Calculated properties

[r2SCAN meta-GGA] η-AuSn4 (Ccce), under +2.25% shear between [100] and [010]: mean distance to the nearest neighbour = 2.888 Å, shortest distance from Au to its first shell of neighbours = 2.882 Å, longest distance from Au to its first shell of neighbours = 2.908 Å
[r2SCAN meta-GGA] CuInSn2O6 (R3), [0001] axis strained by -4.5%, remaining dimensions unchanged: mean distance to the nearest neighbour = 2.033 Å, shortest distance from Sn to its first shell of neighbours = 2.022 Å, longest distance from Sn to its first shell of neighbours = 2.126 Å
[r2SCAN meta-GGA] InN (F-43m), +2.25% shear strain between [110] and [001]: mean distance to the nearest neighbour = 2.160 Å, shortest distance from In to its first shell of neighbours = 2.160 Å, longest distance from In to its first shell of neighbours = 2.170 Å
[r2SCAN meta-GGA] C54 titanium disilicide (Fddd), under +0.75% shear between [100] and [001]: mean distance to the nearest neighbour = 2.527 Å, shortest distance from Ti to its first shell of neighbours = 2.543 Å, longest distance from Ti to its first shell of neighbours = 2.781 Å
[r2SCAN meta-GGA] Zn2Ge2PAs3 (P1), [100] axis strained by +2%, remaining dimensions unchanged: mean distance to the nearest neighbour = 2.392 Å, shortest distance from As to its first shell of neighbours = 2.383 Å, longest distance from As to its first shell of neighbours = 2.548 Å
[HSE06 hybrid DFT] K2SrCdSb2 (P-4m2), in the Rb2SrCdSb2 lattice: mean distance to the nearest neighbour = 3.387 Å, mean distance from the K site to its 9 nearest neighbours = 3.950 Å
[HSE06 hybrid DFT] BaZrN2 (P4/nmm), [001] axis strained by +3%, remaining dimensions unchanged: mean distance to the nearest neighbour = 2.272 Å, shortest distance from N to its first shell of neighbours = 2.001 Å, longest distance from N to its first shell of neighbours = 2.209 Å
[HSE06 hybrid DFT] TlNbO4 (P2/c), in the InNbO4 lattice: mean distance to the nearest neighbour = 1.931 Å, mean distance from the Tl site to its 6 nearest neighbours = 2.211 Å
[r2SCAN meta-GGA] In8P7Sb (P-4m2), on the lattice of In8As7Sb: mean distance to the nearest neighbour = 2.647 Å, mean distance from the P site to its 4 nearest neighbours = 2.649 Å
[DFT (PBEsol)] Co3Pt2 (P-3m1), +1.5% biaxial (0001) strain at constant perpendicular cell length: mean distance to the nearest neighbour = 2.521 Å, shortest distance from Pt to its first shell of neighbours = 2.617 Å, longest distance from Pt to its first shell of neighbours = 2.896 Å
[HSE06 hybrid DFT] BaFe4O7 (P6_3/m), [1-100] axis strained by +2.25%, remaining dimensions unchanged (remark: not the ground state): mean distance to the nearest neighbour = 1.988 Å, shortest distance from Fe to its first shell of neighbours = 1.875 Å, longest distance from Fe to its first shell of neighbours = 2.099 Å
[HSE06 hybrid DFT] Cu2GaAlS4 (I-4), +3% uniaxial strain along [110], other dimensions held: mean distance to the nearest neighbour = 2.298 Å, shortest distance from S to its first shell of neighbours = 2.272 Å, longest distance from S to its first shell of neighbours = 2.374 Å